Calculated properties

We ran r2SCAN molecular dynamics on the recoil ejection of N from the surface of bare TiN(111), ending in Ti (9.892 eV primary knock-on atom N, 1.14 Å deeper than the outermost atom, 6 N–Ti bonds to the slab, directed along the normal toward vacuum, 0.93 nm² cell, 0 K, one simulation) and found that its vertical rise Δz of N at 38.97 fs is 3.57 Å, its vertical rise Δz of N at 47.83 fs is 4.01 Å, its vertical rise Δz of N at 61.23 fs is 4.53 Å and its vertical rise Δz of N at 77.44 fs is 5.06 Å.

We ran r2SCAN molecular dynamics on the recoil ejection of N from the surface of surface obtained by adding 7.6 N atoms per nm² to bare Mo(100) (7.563 eV primary knock-on atom N, 0.03 Å deeper than the outermost atom, 4 N–Mo bonds to the slab, directed along the normal toward vacuum, 0.79 nm² cell, 0 K, one simulation) and found that its vertical rise Δz of N at 5.42 fs is 0.54 Å, its vertical rise Δz of N at 11.67 fs is 1.07 Å, its vertical rise Δz of N at 18.35 fs is 1.50 Å, its vertical rise Δz of N at 29.52 fs is 2.02 Å, its vertical rise Δz of N at 44.87 fs is 2.52 Å and its vertical rise Δz of N at 64.52 fs is 3.01 Å.